gaseous IrH(CO)2⁻, doublet, anion of: dicarbonylhydridoiridium
functional: ωB97X-D3(BJ)
internuclear separation R(Ir–H): 1.698 angstrom
shortest Ir–C bond length (central atom to ligand): 1.819 angstrom
longest Ir–C distance from the central atom to a ligand: 1.874 angstrom
angle subtended at Ir by two C atoms: 100 °
smallest C–Ir–H bond angle: 96 °
largest angle subtended at Ir by C and H: 164 °

gaseous IrH(PF3), name: hydrido(trifluorophosphine)iridium
functional: ωB97X-D3(BJ)
internuclear separation R(Ir–H): 1.538 angstrom
internuclear separation R(Ir–P): 2.041 angstrom
∠H–Ir–P: 85 °